compound; space group; functional; cell volume per atom [Å³ per atom]
CsLiBr2; P4/nmm; r²SCAN+rVV10; 32.3